Simulation summary

r2SCAN meta-GGA predicts that W3Te(001) (P4/nmm, no. 129) has a surface formation energy of 0.06 J/m².

r2SCAN meta-GGA gives SrGePN3 (P21, no. 4) a density of 4.65 g cm⁻³, a ΔE vs. competing phases of 135 meV/atom and a cohesive energy of 4.65 eV atom⁻¹.

r2SCAN meta-GGA predicts that MoMnSi (Pnma, no. 62) has a density of 7.31 g cm⁻³, a ΔE vs. competing phases of 3 meV/atom, a cohesive energy of 4.87 eV atom⁻¹ and a DOS at the Fermi level of 0.36 per eV per atom.

LAK gives K5SiP3 (P21/c) an atomic volume of 28.1 Å³ per atom.

r²SCAN+rVV10 gives MoMn3As3 (C2/m, no. 12) a density of 7.15 g cm⁻³, a ΔE vs. competing phases of 50 meV/atom, a cohesive energy of 4.00 eV atom⁻¹ and a DOS at the Fermi level of 0.43 per eV per atom.

r²SCAN+rVV10 predicts that MgSe (I-43m) has an atomic volume of 32.7 Å³ per atom.

r²SCAN+DMFT at 600 K with a fixed double counting, paramagnetic predicts that Ti7VRu16Ge8 (Fm-3m, no. 225) (double counting: fixed, bands: r2scan, kelvin: 600) has a charge gap of the paramagnetic DMFT solution of 0.0 eV, a largest long-lived local moment of the paramagnet along a single axis from dynamical mean-field theory of 1.12 μB and a maximum root-mean-square z component of the instantaneous local moment in DMFT of 1.93 μB.

r²SCAN+rVV10 predicts that BaAgSb (I41md, no. 109) has a shear modulus μ of 26 GPa and a Young's modulus E of 65 GPa.

r²SCAN+rVV10 predicts that AlGeSe (P63mc) has a formation enthalpy of -0.57 eV atom⁻¹.

r²SCAN+rVV10 gives RbNaHfTeO6 (F-43m, no. 216) a formation enthalpy of -2.27 eV atom⁻¹.

r2SCAN meta-GGA predicts that Zn3GaN3 (Pnma, no. 62) has a net spin moment of 0.00 μ_B/atom.

r²SCAN+rVV10 gives CoS (cobalt(II) sulfide) (P63mc, no. 186) a largest atomic magnetic moment of 2.15 μB, a μ0M of 0.00 T and a ferromagnetic stabilization energy relative to the lowest competing magnetic order of -209 meV per magnetic atom.

r2SCAN meta-GGA predicts that Ti6CuGa (P4/mmm, no. 123) has a formation enthalpy of -0.16 eV atom⁻¹.

r²SCAN+U predicts that BaTi2O4 (P4/mmm) has a density of 5.65 g cm⁻³, a ΔE vs. competing phases of 34 meV/atom and a DOS at the Fermi level of 0.16 per eV per atom.

r2SCAN meta-GGA predicts that TaO (tantalum monoxide) (R-3m, no. 166) has a formation enthalpy of -2.07 eV atom⁻¹.

r2SCAN meta-GGA predicts that ZnSc2S4 (P4/mmm, no. 123) has a K0 of 92 GPa.